Simulation summary

Within DFT-LDA, Co on the Ti site in 1T-titanium(IV) selenide (sublattice concentration 1/9) (remark: doubtful: it includes the strain energy of another functional's geometry) is found to have a substitution energy E_sub of 3.15 eV.
A neutral Ni vacancy (site 2 of 4) in CoPd₂Ni₉ [#123] (48 atoms per supercell) was studied in DFT (PBEsol) (remark: doubtful), where its cell spin magnetic moment equals 32.42 μB.
Within r2SCAN meta-GGA, Si on the Sb site in FrNa₂SbS₄ [#121] (sublattice concentration 1/4) is found to have an a-axis lattice constant of 7.301 Å, a lattice parameter c of 9.126 Å, an average bond length at the dopant site (4 nearest neighbors) of 2.125 Å and a volume change per atom of -1.532 %.
Within MACE-MPA-0 (machine-learned potential), Mn3Cr4Fe3CoSi5 [R3m] is found to have an elastic stiffness constant C44 of 84.48 GPa, a largest normal-mode wavenumber at the simulation cell's Brillouin-zone center of 381.0 cm^-1, an excess enthalpy over a mechanical mixture of R3m Mn₃Cr₅Fe₃Si₅ and R3m Mn₃Fe₃Co₅Si₅ of -8.958 meV per atom, a polycrystalline Poisson's ratio ν (Hill average) of 0.271, a polycrystalline longitudinal elastic wave velocity vl of 6.609 km/s and a S-wave velocity of the polycrystalline material of 3.704 km/s.